Computed values

According to PBEsol (partly with r²SCAN force constants) + T-matrix and Boltzmann transport, Sb on Al's site in wurtzite AlN in P63mc (charge -2, no free-carrier scattering, 1e20 defects/cm³, averaged over directions) (remark: the same calculation in r2SCAN missed its lab check on dopants that give free carriers; the defect's scattering is probably a little low; from a small supercell, whose images affect the defect strongly) has a lattice thermal conductivity at 300 K (free paths limited by boundaries to 20 nm) of 22.8 W/(m K), a lattice thermal conductivity at 300 K (free paths limited by boundaries to 100 nm) of 38.8 W/(m K) and a lattice thermal conductivity at 300 K (free paths limited by boundaries to 1000 nm) of 51.3 W/(m K). At the PBEsol (partly with r²SCAN force constants) + T-matrix and Boltzmann transport level, carbon incorporated on the arsenic sublattice in ZB GaAs (q = -1, n_def = 1 × 10²⁰ cm⁻³, no scattering by free carriers) (remark: the same calculation in r2SCAN missed its lab check on dopants that give free carriers; the defect's scattering is probably a little low) shows a lattice thermal conductivity at 300 K (with only the defect's force-constant change) of 28.7 W/(m K). According to PBEsol (partly with r²SCAN force constants) + T-matrix and Boltzmann transport, a boron substitutional in diamond-cubic Ge (q = -1, without phonon-carrier scattering) (remark: the same calculation in r2SCAN missed its lab check on dopants that give free carriers; from a small supercell, whose images affect the defect strongly; the host's gap nearly or wholly closes in this functional) has a lattice thermal conductivity at 300 K (1e17 defects/cm³) of 49.9 W/(m K), a lattice thermal conductivity at 300 K (1e18 defects/cm³) of 49.8 W/(m K), a lattice thermal conductivity at 300 K (1e19 defects/cm³) of 48.4 W/(m K), a lattice thermal conductivity at 300 K (1e20 defects/cm³) of 40.3 W/(m K) and a lattice thermal conductivity at 300 K (1e21 defects/cm³) of 22.9 W/(m K). At the HSE06 (partly with r²SCAN force constants) + T-matrix and Boltzmann transport level, fluorine incorporated on the oxygen sublattice in monoclinic ZrO₂ in #14 (threefold-coordinated O site, +1 charge state, free-carrier scattering neglected, defect concentration 1×10²⁰ cm⁻³, directionally averaged) (remark: the same calculation in r2SCAN missed its lab check on dopants that give free carriers; the defect's scattering is probably a little low; the host's anharmonic force constants fit less well than usual) shows a lattice thermal conductivity at 300 K (with only the defect's force-constant change) of 10.8 W/(m K). At the HSE06 (partly with r²SCAN force constants) + T-matrix and Boltzmann transport level, oxygen incorporated on the nitrogen sublattice in alpha-GaN (q = +1, n_def = 1 × 10²⁰ cm⁻³, no scattering by free carriers) (remark: the same calculation in r2SCAN missed its lab check on dopants that give free carriers; the defect's scattering is probably a little low) shows a lattice thermal conductivity at 300 K (perpendicular to c) of 198 W/(m K) and a lattice thermal conductivity at 300 K (along c) of 187 W/(m K). According to HSE06 (partly with r²SCAN force constants) + T-matrix and Boltzmann transport, interstitial Zn in 3C-SiC in F-43m (charge +2, no free-carrier scattering) (remark: the same calculation in r2SCAN missed its lab check on dopants that give free carriers; the defect's scattering is probably a little low; may not be converged in the phonon mesh) has a lattice thermal conductivity at 300 K (1e17 defects/cm³) of 538 W/(m K), a lattice thermal conductivity at 300 K (1e18 defects/cm³) of 514 W/(m K), a lattice thermal conductivity at 300 K (1e19 defects/cm³) of 403 W/(m K) and a lattice thermal conductivity at 300 K (1e20 defects/cm³) of 211 W/(m K). According to PBEsol (partly with r²SCAN force constants) + T-matrix and Boltzmann transport, Li on Ga's site in ZnInGaO4 in R3m (ordered model, charge -2, no free-carrier scattering, 1e20 defects/cm³, averaged over directions) (remark: the same calculation in r2SCAN missed its lab check on dopants that give free carriers; the defect's scattering is probably a little low; the real, disordered material conducts heat much less well) has a lattice thermal conductivity at 300 K (free paths limited by boundaries to 20 nm) of 4.84 W/(m K), a lattice thermal conductivity at 300 K (free paths limited by boundaries to 100 nm) of 8.34 W/(m K) and a lattice thermal conductivity at 300 K (free paths limited by boundaries to 1000 nm) of 13.9 W/(m K). According to PBEsol (partly with r²SCAN force constants) + T-matrix and Boltzmann transport, Mg on Hf's site in monoclinic HfO2 in P21/c (charge -2, no free-carrier scattering, averaged over directions) (remark: the same calculation in r2SCAN missed its lab check on dopants that give free carriers; the defect's scattering is probably a little low; the host's anharmonic force constants fit less well than usual) has a lattice thermal conductivity at 300 K (1e17 defects/cm³) of 13.1 W/(m K), a lattice thermal conductivity at 300 K (1e18 defects/cm³) of 13.1 W/(m K), a lattice thermal conductivity at 300 K (1e19 defects/cm³) of 12.8 W/(m K), a lattice thermal conductivity at 300 K (1e20 defects/cm³) of 10.9 W/(m K) and a lattice thermal conductivity at 300 K (1e21 defects/cm³) of 5.92 W/(m K). At the HSE06 (partly with r²SCAN force constants) + T-matrix and Boltzmann transport level, fluorine incorporated on the oxygen sublattice in corundum-type Ga₂O₃ (q = +1, w/o free-carrier scattering, directional avg.) (remark: the same calculation in r2SCAN missed its lab check on dopants that give free carriers; the defect's scattering is probably a little low) shows a lattice thermal conductivity at 300 K (1e17 defects/cm³) of 14.7 W/(m K), a lattice thermal conductivity at 300 K (1e18 defects/cm³) of 14.7 W/(m K), a lattice thermal conductivity at 300 K (1e19 defects/cm³) of 14.6 W/(m K), a lattice thermal conductivity at 300 K (1e20 defects/cm³) of 14.2 W/(m K) and a lattice thermal conductivity at 300 K (1e21 defects/cm³) of 11.7 W/(m K). At the HSE06 (partly with r²SCAN force constants) + T-matrix and Boltzmann transport level, arsenic incorporated on the oxygen sublattice in bixbyite In₂O₃ (charge state +1, off-center As, free-carrier scattering neglected, defect concentration 1×10²⁰ cm⁻³) (remark: the same calculation in r2SCAN missed its lab check on dopants that give free carriers) shows a lattice thermal conductivity at 300 K (with only the defect's mass change) of 12.5 W/(m K). According to PBEsol (partly with r²SCAN force constants) + T-matrix and Boltzmann transport, H on N's site in BN in F-43m (charge -2, H relaxed off the site, like an interstitial beside a vacancy, no free-carrier scattering, 1e20 defects/cm³) (remark: the same calculation in r2SCAN missed its lab check on dopants that give free carriers; the defect's scattering is probably a little low; from a small supercell, whose images affect the defect strongly; rough, as a distortion around the defect is nearly unstable) has a lattice thermal conductivity at 300 K (free paths limited by boundaries to 20 nm) of 54.0 W/(m K), a lattice thermal conductivity at 300 K (free paths limited by boundaries to 100 nm) of 122 W/(m K) and a lattice thermal conductivity at 300 K (free paths limited by boundaries to 1000 nm) of 214 W/(m K). According to r²SCAN + T-matrix and Boltzmann transport, potassium incorporated on the magnesium sublattice in B1 MgO (q = -1, n_def = 1 × 10²⁰ cm⁻³, no scattering by free carriers) (remark: this method missed its lab check on dopants that give free carriers) has a lattice thermal conductivity at 300 K (with only the defect's mass change) of 50.6 W/(m K). At the r²SCAN + T-matrix and Boltzmann transport level, sodium incorporated on the gallium sublattice in zinc-blende GaP (q = -2, without phonon-carrier scattering) (remark: this method missed its lab check on dopants that give free carriers; the defect's scattering is probably a little low) shows a lattice thermal conductivity at 300 K (1e17 defects/cm³) of 103 W/(m K), a lattice thermal conductivity at 300 K (1e18 defects/cm³) of 94.1 W/(m K), a lattice thermal conductivity at 300 K (1e19 defects/cm³) of 66.0 W/(m K), a lattice thermal conductivity at 300 K (1e20 defects/cm³) of 33.9 W/(m K) and a lattice thermal conductivity at 300 K (1e21 defects/cm³) of 13.6 W/(m K). According to HSE06 (partly with r²SCAN force constants) + T-matrix and Boltzmann transport, potassium incorporated on the aluminum sublattice in alpha-Al₂O₃ in #167 (charge state -2, off-center K, free-carrier scattering neglected, defect concentration 1×10²⁰ cm⁻³) (remark: the same calculation in r2SCAN missed its lab check on dopants that give free carriers; the defect's scattering is probably a little low) has a lattice thermal conductivity at 300 K (perpendicular to c) of 28.0 W/(m K) and a lattice thermal conductivity at 300 K (along c) of 28.7 W/(m K). At the PBEsol (partly with r²SCAN force constants) + T-matrix and Boltzmann transport level, hafnium incorporated on the boron sublattice in cubic BAs (+1 charge state, Hf displaced from the lattice site on relaxation, without phonon–carrier scattering) (remark: the same calculation in r2SCAN missed its lab check on dopants that give free carriers; rough, as it's largely extrapolated to long waves; from a small supercell, whose images affect the defect strongly) shows a lattice thermal conductivity at 300 K (1e21 defects/cm³) of 25.0 W/(m K). At the HSE06 (partly with r²SCAN force constants) + T-matrix and Boltzmann transport level, gadolinium incorporated on the indium sublattice in zinc-blende InP in #216 (neutral charge state, defect density 1×10²⁰ cm⁻³) (remark: the same calculation in r2SCAN missed its lab check) shows a lattice thermal conductivity at 300 K (free paths limited by boundaries to 20 nm) of 3.97 W/(m K), a lattice thermal conductivity at 300 K (free paths limited by boundaries to 100 nm) of 8.76 W/(m K) and a lattice thermal conductivity at 300 K (free paths limited by boundaries to 1000 nm) of 16.5 W/(m K).